Simulation summary

formula, space group, system, method, room-temperature resistivity [μΩ cm]
AlMoNbW, P4mm, in the TiNbMoAl lattice, PBEsol, 74.2
Pd2ZrCa, P4/mmm, -, PBEsol, 17.6